Q: What does transition-state theory on optB88-vdW//r²SCAN+rVV10 (no better than guessing on published processes) give for the initial uptake of bis(ethylcyclopentadienyl)ruthenium after the inhibitor butanethiol (100 Pa; a layer with a one-molecule gap in each cell wherever it stays) on bare Cu(111) vs. methylated a-SiO2 as a SiOCH model (2.8 nm⁻² Si-CH3, 1.4 nm⁻² OH) (precursor at 10 Pa) (remark: r2SCAN+rVV10 missed its lab check on sticking probabilities; first steps on ideal surfaces, not a film's selectivity; one patch of a glass that a learned potential made; the limits are for a further step that takes 1 s or no time; the slab may have a lower form; this approach missed its lab check on selectivity; uptake on Cu(111) may be too high; uptake on SiOCH may be too high)?
A: The lower bound on log10(r_uptake on Cu(111) / r_uptake on SiOCH) at 150 °C is -7.6 and the upper bound for the uptake rate on Cu(111) relative to that on SiOCH, as log10, at 150 °C is -3.9.